Computed values

## Cs3FeNi2F9 [P63/mmc]
r2SCAN results
calculated gap between filled and empty bands at the mesh's k-points, which can be wider than the band gap (0 if under 0.1 eV): 0.94 eV

## ZrCo3B4 [P63/m]
PBE results
calculated gap between filled and empty bands at the mesh's k-points, which can be wider than the band gap (0 if under 0.1 eV): 0.00 eV

## V8Mn2O15F5 [Amm2]
PBE+U results
calculated gap between filled and empty bands at the mesh's k-points, which can be wider than the band gap (0 if under 0.1 eV): 0.00 eV

## CsTmNiTe3 [Cmcm]
PBE results
remark: 4f levels left out
calculated gap between filled and empty bands at the mesh's k-points, which can be wider than the band gap (0 if under 0.1 eV): 0.00 eV

## MnCoGe2O6 [C2/c]
r2SCAN results
calculated gap between filled and empty bands at the mesh's k-points, which can be wider than the band gap (0 if under 0.1 eV): 0.00 eV

## Li8VO5F [P63]
r2SCAN results
calculated gap between filled and empty bands at the mesh's k-points, which can be wider than the band gap (0 if under 0.1 eV): 1.49 eV

## CuCr2F7 [C2/c]
r2SCAN results
calculated gap between filled and empty bands at the mesh's k-points, which can be wider than the band gap (0 if under 0.1 eV): 0.71 eV

## Rb2Fe3HfF12 [C2/m]
r2SCAN results
calculated gap between filled and empty bands at the mesh's k-points, which can be wider than the band gap (0 if under 0.1 eV): 1.20 eV

## Ca2Cr2BO7 [P-421m]
PBE+U results
calculated gap between filled and empty bands at the mesh's k-points, which can be wider than the band gap (0 if under 0.1 eV): 0.73 eV

## VFe8Zn3O16 [P-4m2]
PBE+U results
calculated gap between filled and empty bands at the mesh's k-points, which can be wider than the band gap (0 if under 0.1 eV): 0.00 eV

## LiMn3F7 [C2/c]
r2SCAN results
calculated gap between filled and empty bands at the mesh's k-points, which can be wider than the band gap (0 if under 0.1 eV): 1.87 eV

## MnNiSb6 [C2/m]
PBE results
calculated gap between filled and empty bands at the mesh's k-points, which can be wider than the band gap (0 if under 0.1 eV): 0.00 eV

## perovskite GdMnO3
PBE+U results
calculated gap between filled and empty bands at the mesh's k-points, which can be wider than the band gap (0 if under 0.1 eV): 0.53 eV

## Y2NiRuO6 [P21/c]
r2SCAN results
calculated gap between filled and empty bands at the mesh's k-points, which can be wider than the band gap (0 if under 0.1 eV): 0.33 eV

## KFeHf2F11 [Cm]
r2SCAN results
calculated gap between filled and empty bands at the mesh's k-points, which can be wider than the band gap (0 if under 0.1 eV): 1.27 eV

## Sr3Ca3V5O15 [P1]
r2SCAN results
calculated gap between filled and empty bands at the mesh's k-points, which can be wider than the band gap (0 if under 0.1 eV): 0.34 eV